DFT results

GGA-PBEsol run on HfTiCN [I4_1md] finished: K_0 = 267 GPa
GGA-PBEsol run on IrPtSn4 [P4/mmm] finished: K_0 = 120 GPa
HSE run on MgAg2SiTe4 [I-4] finished: K_0 = 41 GPa
SevenNet-l3i5 (machine-learned potential) run on SrTiP2O8 [P-3] finished: K_0 = 41 GPa
PET-OMAD-S (machine-learned potential) run on HfTa2W3 [Cmm2] finished: K_0 = 202 GPa
MACE-MPA-0 (machine-learned potential) run on Y5Si2O12 [C2/m] finished: K_0 = 152 GPa
GGA-PBEsol run on HfWC [P31m] finished: K_0 = 262 GPa
MACE-MPA-0 (machine-learned potential) run on In3GaAl2Sb6 [Cm] finished: K_0 = 45 GPa
SevenNet-0 (machine-learned potential) run on RbAgPbF6 [P312] finished: K_0 = 16 GPa
PET-OMat-S (machine-learned potential) run on Fe6SnGe [P4/mmm] finished: K_0 = 115 GPa
vdW-DF-C09 run on LaSeCl [F-43m] finished: K_0 = 63 GPa
rVV10 run on Hf2SnS3Te3 [P3m1] finished: K_0 = 32 GPa
GGA-PBEsol run on In4GaAsP4 [R3m] finished: K_0 = 66 GPa
PET-OMat-S (machine-learned potential) run on MgYAlPb2 [P3m1] finished: K_0 = 47 GPa
GGA-PBEsol run on Li2ScBO4 [I-4] finished: K_0 = 101 GPa
r²SCAN run on Ba4Si3GeO12 [P1] finished: K_0 = 60 GPa
GGA-PBEsol run on BaCuSb [P-6m2] finished: K_0 = 51 GPa
SOGGA run on Ra4TeSeF4 [Cmmm] finished: K_0 = 42 GPa
GGA-PBEsol run on Na2YBiO4 [P2/m] finished: K_0 = 81 GPa
GGA-PBEsol run on Ti2FeH2 [I4/mmm] finished: K_0 = 181 GPa
GGA-PBEsol run on Rb2AuF [R-3m] finished: K_0 = 18 GPa
GGA-PBEsol run on InGaS2 [C2/c] finished: K_0 = 23 GPa
HSE run on Nb2NiSi2 [Immm] finished: K_0 = 220 GPa
GGA-PBEsol run on Cs2TeF4Br2 [I4/mmm] finished: K_0 = 12 GPa
GGA-PBEsol run on Zr3NbZn2 [P4/mmm] finished: K_0 = 117 GPa
GGA-PBEsol run on K2RbSc3Se6 [Cm] finished: K_0 = 43 GPa
GGA-PBEsol run on MgCdSn2P4 [I-4] finished: K_0 = 63 GPa
GGA-PBEsol run on In5AlP6 [Pmm2] finished: K_0 = 70 GPa
PET-OMat-S (machine-learned potential) run on LiCu2VSeS3 [Cm] finished: K_0 = 26 GPa
HSE06+D3(BJ) run on Pt2TeS3 [P-3m1] (remark: doubtful: it relaxed to a cell whose proportions differ from the given one's by over 8%) finished: K_0 = 66 GPa
rVV10 run on Hf2ZrS4Se2 [P3m1] finished: K_0 = 38 GPa
PET-MAD-S 1.6 (machine-learned potential) run on MgZn2S2Se [I-4m2] finished: K_0 = 65 GPa